4H-silicon carbide, Be atom occupying a C lattice site (Be$_{\mathrm{C}}$), on the 2a site with 4 Si neighbours at a mean 1.89 Å by HSE06 hybrid DFT → distance from the Be atom to its nearest neighbour, C (charge +4) 1.82 Å, displacement of the Be atom from the lattice site (charge +4) 1.88 Å, distance from the Be atom to its nearest neighbour, C (charge +3) 1.82 Å, displacement of the Be atom from the lattice site (charge +3) 1.91 Å, distance from the Be atom to its nearest neighbour, C (charge +2) 1.82 Å, displacement of the Be atom from the lattice site (charge +2) 1.88 Å